Calculations on an In atom (bonded to 6 O; 3.60 Å from the defect) at an O vacancy with one H 2.3 Å away (charge -1; as H on metal; the missing O was bonded to 4 In; the metals nearest to the vacant site are Ga at 1.6 Å, In at 2.2 Å, In at 2.3 Å, In at 2.6 Å and In at 3.7 Å) in a-In-Ga-O (cation ratio In:Ga = 3:1) with r2SCAN (remark: not checked against measurements; a learned potential made the glass; it may ionize in a larger cell; metals trap two of the electrons, and in HSE06 such forms are almost never as stable as charge +1; without the cell's charged background, about 0.2 eV higher per unit of positive charge; with the core hole its sign may differ) yield an In 1s binding energy shift in the initial-state approximation, relative to the In mean in the pristine film of 0.11 eV and an initial-state indium 1s core-electron binding energy minus that of the same atom without the defect of 0.06 eV.
Calculations on a gallium dangling bond back-bonded to three N atoms with an Br atom added, near the interface of SiO2 on the polar faces of GaN (d = 0.7 Å into GaN, interface 1: Ga-polar GaN(0001)/SiO2) with TASK (remark: one site in one model; one charge is only metastable; a lower structure may be missing; the passivant also bonds to other atoms; the passivant doesn't stay bonded at the defect; the defect moves or rebonds away from this site; the same calculation in HSE06 missed its lab check) yield a Fermi level position above the GaN VBM where the stable charge state changes between +2 and 0 of -0.19 eV.
Calculations on the band of the antisymmetric N-H stretch of NH2 bonded to Si (one mode per cell) at the reacting site after the step N-H* + HfBr4 → N-HfBr3* + HBr on β-Si3N4(0001) with 6.0 NH2/nm² and 6.0 NH/nm² (1.5 nm² surface cell) with r2SCAN+rVV10 (remark: not checked against measurements; the product may have lower forms) yield an IR intensity per cell with the field normal to the surface of 1.4 km/mol.
With rev-vdW-DF2, we obtain for adsorbed SiCl3I on Si/Ti-terminated Ti5Si3(0001) (remark: the program warned about an electronic state) a ΔE_ZPE upon adsorption of -0.01 eV, a net QTAIM charge on the adsorbate of -1.21 e, a ΔΦ (after minus before adsorption) at one adsorbate per 1.44 nm² of 0.38 eV and a highest harmonic wavenumber of the adsorbate of 481 1/cm.
With transition-state theory on rev-vdW-DF2//r2SCAN+rVV10, we obtain for the reaction SiHCl3(g) → SiCl3* + H* (dissociative adsorption; SiCl3 goes to the Ge rest atom and H to the Ge adatom) at an adatom and the nearest rest atom (bare Ge and bare Ge) on clean Ge(111)-2×2 adatom surface (1.66 nm² supercell) (remark: r2SCAN+rVV10 missed its lab check on barriers) a log10 of the reaction rate per free site in s⁻¹ from the gas at 1 Torr and 300 °C of -1.4, a log10 of the reaction rate per free site in s⁻¹ from the gas at 1 Torr and 400 °C of -1.0, a log10 of the reaction rate per free site in s⁻¹ from the gas at 1 Torr and 500 °C of -0.7, a log₁₀ of the first-order rate constant for reaction from the adsorbed state, in s⁻¹, at 300 °C of 6.6, a log₁₀ of the first-order rate constant for reaction from the adsorbed state, in s⁻¹, at 400 °C of 7.3 and a log₁₀ of the first-order rate constant for reaction from the adsorbed state, in s⁻¹, at 500 °C of 7.9.
Calculations on an O atom (bonded to 2 In and 1 Zn; 3.52 Å from the defect) at an O vacancy holding one H (charge -1; as H on metal; the missing O was bonded to 2 In and 2 Zn; nearest metals Zn at 1.8 Å, Zn at 1.9 Å, In at 2.1 Å, In at 2.6 Å and Zn at 3.7 Å) in amorphous In-Ga-Zn oxide (In:Ga:Zn = 3:1:1) with r2SCAN (remark: not checked against measurements; a learned potential made the glass; it may ionize in a larger cell; metals trap two of the electrons, and in HSE06 such forms are almost never as stable as charge +1; without the cell's charged background, about 0.2 eV higher per unit of positive charge; with the core hole its sign may differ) yield an O 1s binding energy shift in the initial-state approximation, relative to the O mean in the pristine film of -0.26 eV and an initial-state oxygen 1s core-electron binding energy minus that of the same atom without the defect of -0.14 eV.
With DD-PBE0 on HSE06 geometries, we obtain for the Si_Hf-V_O complex in hafnia (space group Pca21, orthorhombic) (charge +1, spin 1/2, on the O site with 4 Hf at a mean 2.18 Å, about C1 symmetry, nucleus: Si with 5 O at 1.74 to 1.86 Å, part of the defect, 3.77 Å from the atom with the most spin) (remark: the electron may be partly the host's own) a spin-up minus spin-down electron count in the atom's Voronoi cell of 0.001 electrons.
With r2SCAN ΔSCF, we obtain for the point defect Ir_i in sapphire (aluminum oxide) (charge +1, atom: Al with 4 O at 1.76 to 1.97 Å and 1 Ir at 2.20 Å, 2.2 Å from the defect) (remark: such values missed their lab check, which had only other elements) an Al 2p core-electron binding energy shift (ΔCEBE) relative to the pristine lattice of -0.48 eV, an initial-state contribution to the Al 2p core-level shift relative to the perfect crystal of 0.02 eV and a core-hole screening component of the aluminum 2p XPS chemical shift vs. the defect-free crystal of -0.50 eV.
With r2SCAN+rVV10, we obtain for a rearranged form of bare C54-TiSi2(001), after adsorbing 11.5 O per nm² (1.57 nm² cell) (remark: a rebuilt layer, which a real surface needn't reach; r2SCAN+rVV10's magnetism here may be an artefact) a q_Si from Bader analysis before modification, averaged over surface Si that will bond to 1 added O of -0.56 e, a Q_Bader (mean, after modification) of surface Si bonded to 1 added O of 0.41 e, a mean length of the intact back bonds to Si, Ti before the modification (surface Si bonded to 1 O of the added atoms) of 2.585 Å and a mean length of the intact back bonds to Si, Ti after the modification (surface Si bonded to 1 O of the added atoms) of 2.682 Å.
Calculations on the recoil ejection of O from the surface of rearranged form of fluorinated wurtzite ZnO(10-10), with F (O bound to the surface by 3 O-Zn bonds and 1.73 Å lower than the top atom of the slab, kicked 25° off the outward normal along a random unobstructed azimuth, 1.34 nm² lateral cell, 0 K) with r2SCAN yield a mean oxygen-zinc bond length to the surface before the kick of 1.89 angstrom, a pre-recoil Bader charge Q_B of the O that receives the kick of -1.20 e and an average QTAIM charge of the Zn atoms directly bonded to it before the impulse of 1.35 e.
Calculations on TaBr5 + (CH3)2NNH2 → Ta(CH3N(CH3)NH)Br4 + HBr (protonolysis, gas phase) with PW6B95-D3(BJ)//ωB97X-D3(BJ) (remark: the same calculation in ωB97M-V missed its lab check on activation energies) yield an activation enthalpy at 298 K relative to the separated reactants on the singlet surface of -8.7 kJ mol⁻¹.
With HSE06, we obtain for the Cl_O-Ta_Zr complex in monoclinic zirconium dioxide (charge +1, spin 1/2, on the O site with 3 Zr at a mean 2.09 Å, about C1 symmetry, nucleus: O with 1 Ta at 2.03 Å and 3 Zr at 2.17 to 2.30 Å, 2.03 Å from the atom with the most spin) a ¹⁷O A_iso of -1.01 MHz, a ¹⁷O dipolar hyperfine coupling T (A∥ = a_iso + 2T) of -8.62 MHz, a ¹⁷O quadrupole coupling constant of -1.01 MHz, a η_EFG of 0.81, a spin-up minus spin-down electron count in the atom's Voronoi cell of 0.067 electrons and a site-projected net spin of p character (PAW sphere) of 0.025 electrons.
With RPBE//r2SCAN+rVV10, we obtain for the reaction Zr(HCOO)2* + 2 F* → Zr vacancy + ZrF2(HCOO)2(g) at a top Zr atom (originally bonded to 6 F; already out on the surface, 6.4 Å from its lattice site) on F-covered monoclinic ZrO2(-111), 18.0 F atoms/nm² (surface: rebuilt, cell area: 1.33 nm²) (remark: not checked against measurements; includes a rearrangement of the surface; the surface has many rebuilt forms, and lower ones may exist; the surface is metastable, as it has a lower form) an etch product desorption energy of 0.22 eV.
With PBEsol, we obtain for Si-site Sb at the commensurate tetragonal WSi2(110)/TiN(111) heterointerface, N-terminated on the TiN side (area per solute 0.71 nm², supercell with 4:9 surface cells, rotation angle 0.2°, in-plane strains in TiN of 1.2% and 0.4%) (remark: not checked against measurements; an idealized interface, with no sites tried inside the TiN) an impurity segregation energy at the most favourable site with respect to a substitutional lattice site in bulk WSi2 (negative = exothermic) of -2.00 eV.
Calculations on the band of the Mo-Cl stretch of Cl bonded to Mo (one mode per cell) at the reacting site after the step O-MoCl3(OH)* + H2O → O-MoCl2(OH)2* + HCl (earlier: MoCl5 binds at O-H and loses Cl as HCl, then H2O replaces the grafted group's Cl with OH, releasing HCl) on α-cristobalite SiO2(101) with 4.9 single silanols per nm² (1.6 nm² cell) with r2SCAN+rVV10 (remark: the product may have lower forms) yield an average length of the stretching bonds of 2.272 angstrom and a bond-projected interatomic force constant in Cartesian coordinates of 14.0 eV/Å².
Calculations on the point defect P_O in zirconium silicate (space group I41/amd, tetragonal) with HSE06 (remark: an unsure finite-size correction; the host's gap may be too narrow; not checked against measurements) yield a (5+/7+) thermodynamic transition level above the valence band edge of 1.77 eV and a (5+/7+) thermodynamic transition level below the conduction band edge of 4.69 eV.
With r2SCAN, we obtain for CuZn (space group Pm-3m, cubic) (sheared along [1-11] on (110), cell otherwise free to relax) (remark: not checked against measurements; so low a stress is rough, and there may be a later peak) an engineering shear strain at peak shear stress of 5.2 %.
Calculations on hydrogen substituted for one silicon atom 2.6 Å beneath the silicon-terminated (011) surface of RhSi with the MnP-type structure (crystal axes b, a, c in order of increasing length) with rev-vdW-DF2 (remark: this method missed its lab check on pure metals) yield a substitution energy of H for Si, H from gaseous ½ H2, Si returned to solid Si of 2.49 eV and an energy of the impurity at this site relative to the same kind of site 4.2 Å deep (negative means more stable here) of -0.09 eV.
With DD-r2SCAN, we obtain for the F_i-H_i complex in bixbyite indium(III) oxide (space group Ia-3, cubic) (total magnetic moment 1 μB for q = +1 and 0 μB for q = 0) (remark: the host also self-traps holes; such values missed their lab check) a vertical optical transition energy for hole ionization at q = +1 of 1.91 eV.
With r2SCAN, we obtain for the point defect W_C in carbon (space group Fd-3m, cubic) (total magnetic moment 2 μB for q = 0 and 1 μB for q = -1) (remark: such values missed their lab check) a reorganisation energy λ for q = 0, starting at the q = -1 equilibrium geometry of 0.03 eV, a S (q = 0, from the q = -1 geometry) of 0.34, an effective mode energy in charge state 0, one-dimensional 0/-1 configuration coordinate of 84 meV, a reorganisation energy λ for q = -1, starting at the q = 0 equilibrium geometry of 0.03 eV, a S (q = -1, from the q = 0 geometry) of 0.34 and an effective mode energy in charge state -1, one-dimensional 0/-1 configuration coordinate of 84 meV.
Calculations on an ordered monolayer of the phosphonic acid C8H19O3P (R-PO(OH)2 → RPO3* + H2, R = octyl) on bare Ta(110) (3.72 molecules per nm², 2 per cell) with rev-vdW-DF2 yield a number of gauche dihedrals in the tail chains of 0 per cell, an average number of bonds anchoring the adsorbate to the surface of 4.5 per molecule and a mean O_ads–Ta_surf bond length of 2.23 angstrom.
With r2SCAN, we obtain for an O vacancy in amorphous In-W-Zn oxide (In:W:Zn = 3:1:2) (remark: a learned potential made the glass; not checked against measurements) a σ over sites of the lowest single-hop barrier for vacancy migration, charge +2 of 0.31 eV.
Calculations on Zn migration by the vacancy mechanism in Ta2C (space group P-3m1) (on Ta's site, paired with a vacancy of Ta) with r2SCAN yield a Zn magnetic moment at the saddle point of 0 μ_B, a defect relaxation volume in the saddle-point configuration of -4.5 Å^3, a nearest zinc-carbon distance at the transition state of 2.19 angstrom and a nearest zinc-tantalum distance at the transition state of 2.76 angstrom.
Calculations on an O vacancy near the interface of Si4O5N2 on Si(001) (4.7 Å into the amorphous Si4O5N2 from interface 1, total charge 0, reaction: among the atoms of Si-Si + HF, a step that breaks F-H and forms Si-H and Si-F) with r2SCAN (remark: one path at one site in one model; a more direct path may be much lower; the start is hardly a minimum; may include a change elsewhere in the stack; the reactants have a lower arrangement; not checked against measurements) yield an activation energy of the forward reaction of 0.00 eV.
Calculations on heavily Si-doped GaAlAs2 (P-4m2) with 6.25% substitution on the Al sublattice (6.8×10²⁰ cm⁻³) (ordered alloy host at its undoped r2SCAN lattice constants, with a periodic neutral impurity array) with r2SCAN (remark: not checked against measurements) yield a shift of the Fermi level relative to the conduction band edge due to spin-orbit coupling (rigid-band undoped host, same electron count) of -0.001 eV.
Calculations on F⁻-mediated splitting of Zr(OH)3-OZr(OH)3 (ZrO2 model cluster) at its Zr–O bond under aqueous conditions (6 added explicit waters, c(etchant) = 1 mol/L, via initial addition of the new group to the metal) with ωB97M-V/C-PCM//B3LYP-D4 (remark: this method missed its lab check; includes the metal's uptake of water; the metal may hold too few waters; forms with a further bridge, which can be much lower, were left out) yield a Gibbs free energy of the reactant complex relative to the separated reactants at 25 °C of -138.3 kJ mol⁻¹, a Gibbs free energy change at 25 °C from the separated reactants to transition state 1 (Zr-F bond-forming step) of -108.2 kJ mol⁻¹, a relative Gibbs energy ΔG of the intermediate (bond uncleaved, incoming non-water group bound to the metal, 25 °C, separated reactants as zero) of -182.0 kJ mol⁻¹, a Gibbs free energy of TS2 (Zr–O bond cleavage) relative to the separated reactants at 25 °C of -128.7 kJ mol⁻¹ and a relative Gibbs energy of the post-reaction complex (25 °C, separated reactants as zero) of -171.9 kJ mol⁻¹.
Calculations on the transition state of the gas-phase ligand exchange ZrF4 + BCl3 → ZrClF3 + BCl2F (singlet path, step 1 of 2) with ωB97X-D3(BJ) yield a B-F bond distance (bond that forms during the reaction) of 2.08 angstrom and a MBO of the B–F bond that forms in the reaction of 0.22.
Calculations on substitutional Y on the W site in amorphous W64B20N16 (averaged over sites) with PBEsol on r2SCAN geometries (remark: not checked against measurements; a learned potential made the glass; only 2 sites gave a value; sites were chosen for an easy hop of the host's atom) yield a binding energy to a neighboring W vacancy (positive = attractive) of 0.92 eV.
With r2SCAN, we obtain for Si-site Mg at the Si-core 90° partial (Shockley type, basal plane) in silicon carbide (space group P63mc, hexagonal) (4H polytype, Burgers vector 1/3⟨1-100⟩, line along ⟨11-20⟩, glide plane (0001), core structure: glide set, with the single-period reconstruction, one defect per 12.3 Å of line) (remark: not checked against measurements) a (+1/0) transition level above the bulk valence band maximum for the defect at the dislocation core of 0.62 eV, a (0/-1) transition level above the bulk valence band maximum for the defect at the dislocation core of 1.52 eV, a (-1/-2) transition level above the bulk valence band maximum for the defect at the dislocation core of 1.66 eV, a charge transition level ε(+1/0) in the bulk, relative to the VBM of 0.06 eV, a charge transition level ε(0/-1) in the bulk, relative to the VBM of 0.43 eV and a charge transition level ε(-1/-2) in the bulk, relative to the VBM of 0.89 eV.
Calculations on an extra N atom in amorphous W36Si14N50 (mean over cells, at the most stable site) with r2SCAN (remark: a learned potential made the glass) yield a distance from N to the nearest host atom of 1.72 angstrom and a nitrogen coordination number of 3.7.
With r2SCAN, we obtain for V migration by the interstitial mechanism in NbC (space group Fm-3m) a Bader charge on V in the most stable configuration of 1.10 e, a μ(V) in the lowest-energy state of 0 μ_B, a ground-state relaxation volume of 19.8 Å^3, a shortest V-C distance in the lowest-energy state of 1.93 angstrom and a shortest V-Nb distance in the lowest-energy state of 2.36 angstrom.
Calculations on substitutional Ga on the Al site near the interface of Al2O3 on GaN(0001) (4.8 Å into amorphous Al2O3 from interface 1 (Ga face, (0001), of GaN), site bonded to 4 O) with HISS (remark: one site in one model; the same calculation in HSE06 missed its lab check) yield an effective U for charge state -1 of -0.95 eV.